Formula & Symmetry & Case & Functional & Remark & Result \\
\hline
gaseous Ru(OAc)2⁻ & - & doublet, anion of: bis(acetato)ruthenium & ωB97M-V//ωB97X-D3(BJ) & - & ΔE$_{elec}$ (quartet − doublet) 0.15 eV \\
gas-phase reaction HfCl4 + cyclo[NHSiH2NHSiH2] → Hf(cyclo[NSiH2NHSiH2])Cl3 + HCl & - & second reactant: a molecular model of a silazane ring of two Si; surface modeled: silicon nitride & CCSD(T)//ωB97X-D3(BJ) & not checked against measurements; the saddle lies below the separated products; a structure keeps a stray imaginary mode; its basis overbinds saddles with such heavy atoms, so the barrier is probably too low & Δ‡H at 298 K (singlet PES, referenced to separated reactants) 38.6 kJ/mol \\
clean Ru(0001) surface & - & reaction HfCp(NMe2)3 → C11H22HfN3* + H* (by C-H scission; HfCp(NMe2)3 = (cyclopentadienyl)tris(dimethylamido)hafnium) at a full inhibitor layer of ethanol (bound by EtOH → C2H5O* + ½ H2; 5.7 per nm²), less one molecule per cell,, 1.57 nm² supercell & rev-vdW-DF2//r2SCAN+rVV10 & not checked against measurements; the inhibitors move aside, over an unknown barrier & reaction energy with the products still adsorbed, referenced to the separated reactants 0.35 eV \\
amorphous Si3N4 with 4.3 F and 4.3 NH per nm² & - & reaction BuSH → SBu* + H* (by S-H scission, opening one of the surface's Si-N bonds; BuSH = butanethiol), 1.16 nm² cell & r2SCAN+rVV10 & its edge-sharing tetrahedra may be unusually reactive; one patch of a glass that a learned potential made; the slab has a lower form & length of the new H-N bond in the product 1.01 angstrom; length of the new S-Si bond in the product 2.13 angstrom \\
α-cristobalite SiO$_{2}$(101) with 4.9 single silanols per nm², after replacing 4.9 OH per nm² by F & - & 1.63 nm² surface cell & rev-vdW-DF2//r2SCAN+rVV10 & - & change in vacuum level on surface modification, aligned to the potential in the slab interior 1.05 eV \\
4H-carborundum & No. 186 & Rh incorporated on the Si sublattice ($\mathrm{Rh_{Si}}$), hexagonal Si site, spin moment 0 μB in charge state +1 and 1 μB in charge state 0 & HISS & such barriers missed their lab check, and real ones can be far lower & E$_{b}$ (Marcus), electron capture, q = +1 1.66 eV; classical hole capture barrier at charge 0 from the configuration coordinate diagram 1.66 eV; hole capture barrier from Marcus theory (initial charge state 0) 1.34 eV \\
(111) surface of silicon with one H atop every top-layer Si atom & - & etch step (*Si)Si(OH)3 + OH(g) → *Si• + Si(OH)4(g) (OH• breaking the last Si-Si back bond; once the site has reacted with 2 H2O), 1.15 nm² surface cell & rev-vdW-DF2//r2SCAN+rVV10 & not checked against measurements & energy of reaction between the separated reactants and the separated products -3.56 eV \\
gaseous OsCp⁺ & - & singlet, cation of: (cyclopentadienyl)osmium & ωB97X-D3(BJ) & - & zero point energy (ZPE) 2.336 eV \\
aqueous [Ru(C$_{4}$H$_{4}$O$_{6}$)(H$_{2}$O)$_{3}$] complex & - & octahedral, singlet, ligand bound by 1 alcohol OH and 2 carboxyl O, protonated at alcohol O and coordinated alcohol O; ligand, in any protonation state: L-tartrate & ωB97M-V/SMD//B3LYP-D4 with no outer waters & - & ε$_{HOMO}$ -7.794 eV; E(LUMO) (may correspond to a diffuse state) 0.577 eV; continuum solvation energy -274.2 kJ/mol; μ 23.54 D \\
amorphous InGaZnO4 of low density (4.75 g/cm³) & - & Ga atom (neighbours O at 1.87, 1.87 and 1.90 Å; H at 1.58 Å; nearest metal Ga at 2.81 Å; 1.58 Å from the defect) at an O vacancy holding one H (charge -1; as H on metal; the missing O was bonded to 1 Ga and 2 Zn; nearest metals Ga at 1.8 Å, Zn at 2.3 Å, Zn at 2.7 Å, In at 3.1 Å and Ga at 3.8 Å) & r2SCAN & not checked against measurements; a learned potential made the glass; metals trap two of the electrons, and in HSE06 such forms are almost never as stable as charge +1; without the cell's charged background, about 0.2 eV higher per unit of positive charge; with the core hole its sign may differ & Ga 1s XPS binding energy shift (initial-state approximation) referenced to the mean of all Ga sites in the defect-free film 0.73 eV; initial-state contribution to the Ga 1s binding energy shift, referenced to the same atom with no defect present 0.34 eV \\
aqueous-phase oxidation of Si(OH)$_{3}$-SnH$_{3}$ (a cluster representing SiGeSn) at the Si-Sn bond by the HO$_{2}$⁻ ion & - & 3 more waters included explicitly, 1 mol dm⁻³ etchant, oxidation proceeds stepwise & r2SCAN-D4/SMD//B3LYP-D4 & this method missed its lab check; in ωB97M-V/SMD it lies below a neighboring minimum, so is no barrier from that side & relative Gibbs energy of TS2 at 25 °C (forming Sn–O, breaking Si–Sn and O–O, transferring H, separated reactants = 0) -29.1 kJ/mol \\
first TS of the aqueous Sc(OH)$_{2}$(H$_{2}$O)-NHSc(OH)$_{2}$(H$_{2}$O) + HCl reaction (Sc-N bond breaking, cluster model of ScN) & - & 3 further explicit waters, etchant at 1 mol/L, its parts already together, a path on which the metal first binds the new group; at this point: Sc-Cl forms & ωB97M-V/SMD//B3LYP-D4 & - & Wiberg bond index of the Sc–N bond to the leaving group 0.48; IAO partial charge of the central Sc 1.40 e; IAO partial charge of the leaving nitrogen atom -1.01 e; forming-bond Sc–Cl Wiberg index 0.14 \\
C at the asymmetric 61.9° grain boundary (1 -5 5)/(-7 -1 1) (Σ17) in bcc Mo & - & lowest arrangement found, 1.41 solute atoms per nm² & LAK + Landauer transport & the same calculation in r2SCAN missed its lab check on pure metals' clean boundaries & change in specific resistance relative to the clean grain boundary 0.111 fΩ m²; resistance-area product 1.14 fΩ m²; average reflection probability R for electrons incident from the (1 $\bar{5}$ 5) grain 55.7 %; average reflection probability R for electrons incident from the ($\bar{7}$ $\bar{1}$ 1) grain 58.2 %; Landauer conductance per unit area 0.5012 ×10¹⁵ S/m² \\
Si (Fd-3m) with Sn on 0.781% of the Si sites (3.9×10²⁰ cm⁻³) & - & periodic array of neutral dopants, at the undoped r2SCAN lattice, no spin-orbit coupling & TASK on r2SCAN geometries & not checked against measurements & number of mobile carriers per dopant in the bands of the host 0.00 \\
a-In-Ga-O (cation ratio In:Ga = 1:5) & - & Ga atom (bonded to 6 O at 1.85 to 2.10 Å), quenched sample no. 1, free of defects & r2SCAN & such values missed their lab check; a learned potential made the glass & C_Q(⁷¹Ga) -18.7 MHz; asymmetry parameter η of the electric field gradient tensor 0.67 \\
gas-phase electron-impact dissociative ionization Ga(GeH$_{3}$)Cl$_{2}$ + e⁻ → GeH$_{3}$⁺ + GaCl$_{2}$ + 2e⁻ & - & - & B2GP-PLYP-D3(BJ)//ωB97X-D3(BJ) & not checked against measurements & thermochemical threshold E$_{th}$(0 K) 10.80 eV \\
cyclo[CH2CH2CH2CHCH] adsorbed on N-terminated ε-TaN(10-11) & - & - & RPBE//rev-vdW-DF2 & the same calculation in rev-vdW-DF2 missed its lab check & adsorption energy, with more negative values meaning stronger binding -0.71 eV; ΔE$_{form}$ (ref. CH$_{4}$(g) and H$_{2}$(g)) 4.66 eV \\
reaction AlH2(Cp)* → AlH(Cp)* + H* on Al/Rh-terminated RhAl(110) & - & - & r2SCAN+rVV10//rev-vdW-DF2 & the same calculation in rev-vdW-DF2 missed its lab check & reaction barrier measured from the adsorbed reactant 0.05 eV; energy of the activated complex relative to the reactant in the gas phase -3.76 eV \\
non-crystalline In–Ga–Zn oxide with [In]:[Ga]:[Zn] = 1:1:2 & - & Ga atom (bonded to 4 O at 1.83 to 1.85 Å), quenched sample no. 3, free of defects & HSE06 on r2SCAN geometries & such values missed their lab check; a learned potential made the glass & C_Q(⁷¹Ga) 6.5 MHz \\
GdScO$_{3}$ with the perovskite structure & - & (001) film, +2% epitaxial strain, P21/m structure, pseudocubic cell with a ≤ b & PBEsol on r2SCAN+rVV10 geometries & not checked against measurements & average gadolinium Born charge along a 4.05 e; mean gadolinium dynamical effective charge along the b axis 3.48 e; avg. Gd Born effective charge (BEC, cc component) 4.04 e; average scandium Born charge along a 4.01 e; mean scandium dynamical effective charge along the b axis 3.92 e; avg. Sc Born effective charge (BEC, cc component) 4.17 e \\
amorphous In-Ga-Zn oxide (In:Ga:Zn = 3:1:2) & - & Zn atom (bonded to 5 O; 3.74 Å from the defect) at an O vacancy (charge 0; the missing O was bonded to 3 In; nearest metals In at 1.8 Å, In at 1.8 Å, In at 2.1 Å, Ga at 3.6 Å and Zn at 3.7 Å) & LAK on r2SCAN geometries & such values missed their lab check; a learned potential made the glass & electric quadrupole interaction constant C_Q(⁶⁷Zn) 12.6 MHz \\
m-hafnium dioxide & - & Mg incorporated on the Hf sublattice ($\mathrm{Mg_{Hf}}$), total magnetization (μB): 0 for q = 0, 1 for q = -1 & HISS & one charge is never the lowest (negative U); the carrier changes its orbital on the way; one vibration describes it poorly; from an extrapolated curve; such barriers missed their lab check, and real ones can be far lower & ΔE$_{b}$ for electron capture, q = 0 (classical, from potential energy curves along the configuration coordinate) 0.02 eV; E$_{b}$ (Marcus), electron capture, q = 0 0.01 eV \\
(100)-oriented Si$_{0.5}$Ge$_{0.5}$ with a 2×1 surface whose dimer atoms each carry one Cl & - & etch step (*Ge)2(*SiCl)GeCl + HCl(g) → (*Ge)2GeCl2 + *SiHCl (HCl breaking the Ge-Si dimer bond), scission of the 2.47 Å bond at the Ge center initially coordinated by one Cl (2.16 Å), two Ge (2.44, 2.45 Å) and one Si (2.47 Å), 1.22 nm² cell & HSE06-D3(BJ)//r2SCAN+rVV10 with a ωB97M-V cluster correction & not checked against measurements; one random arrangement of the alloy & E$_{ads}$ of the reactant (negative if bound) -0.15 eV; reaction energy ΔE$_{r}$ (product relative to isolated reactants) 0.03 eV \\
surface reaction CH$_{2}$C_ads → CH$_{2}$_ads + C$_{ads}$ at the Si-terminated (110) surface of Mo$_{5}$Si$_{3}$ & - & - & optB88-vdW//rev-vdW-DF2 & not checked against measurements & ΔE$_{r}$ (each adsorbed species calculated separately) 0.78 eV \\
corundum (aluminium oxide) & - & Na incorporated on the Al sublattice ($\mathrm{Na_{Al}}$), charge -2, atom: Al with 6 O at 1.89 to 1.93 Å, 2.7 Å from the defect & PBEsol ΔSCF on r2SCAN geometries & such values missed their lab check, which had only other elements & Al 2p core-level shift relative to the perfect crystal -1.11 eV \\
gas-phase dissociation MoCl5(NHtBu) → MoCl5 + NHtBu & - & - & B2GP-PLYP-D3(BJ)//ωB97X-D3(BJ) & not checked against measurements; the neutral has a lower form & energy required to break the bond at T = 0 K 1.92 eV \\
elementary step Al(CH$_{3}$CH(CH$_{2}$)CH$_{3}$)(Cp)* → Al(CH$_{3}$CH(CH$_{2}$)CH$_{3}$)* + (Cp)* on the mixed Al/Sc termination of Al$_{3}$Sc(111) & - & - & RPBE//rev-vdW-DF2 & - & reaction barrier measured from the adsorbed reactant 0.15 eV \\
(111)-oriented CoSi$_{2}$ with a bare surface ending in the atomic planes Si, Co, Si & - & Cl atom (bonded to In) of intact adsorbed InCl3, at a coverage of 0.91/nm² & r2SCAN on r2SCAN+rVV10 geometries & at best metastable, as a reacted form is lower; a charge-transfer final state, so the main line may lie higher & Bader charge on Cl in the core-hole state, including the charge of the hole 0.06 e; screening electrons gained by the adsorbate with the core hole (Bader count, which overstates charge transfer) 0.63 \\
tetragonal (P42/nmc) ZrO2 with Zn on 3.12% of the cation sites and compensating vacancies on 1.56% of the O sites & - & clamped to the polar phase's (111) plane at 0% biaxial strain, in its own lowest orientation, one quasi-random Zr31ZnO63 cell & HSE06 on r2SCAN+rVV10 geometries & not checked against measurements & calculated band-gap energy (counting any defect levels) 5.57 eV \\
iron diffusion along the Σ5 (210)[001] symmetric tilt grain boundary in fcc copper & - & - & RPBE & the same calculation in r2SCAN missed its lab check & ΔE$_{sub}$ of Fe relative to the most stable Fe state there 0.00 eV; energy of substitutional Fe paired with an Cu-site vacancy, relative to the lowest-energy Fe state there 0.34 eV; excess energy of interstitial or interstitialcy Fe over the most favorable Fe state there 0.23 eV \\
Nb4B3C2 & Cmcm & r2SCAN structure, axes c < a < b & LAK & - & average carrier speed at the Fermi level 5.86 ×10⁵ m/s \\
aluminium nitride (AlN) & No. 186 & 1/3[$\bar{1}$2$\bar{1}$0](10$\bar{1}$0) slip, cut between planes with d = 1.79 Å, hole carrier density 2×10²⁰ cm⁻³ & r2SCAN & not checked against measurements & γ$_{usf}$ with in-plane atomic positions held fixed and relaxation along the plane normal 2757 mJ/m²; normalized displacement at the GSFE curve maximum, with atoms relaxed only normal to the fault plane 0.5; τ$_{max}$ (relaxed only along the normal) 28.39 GPa \\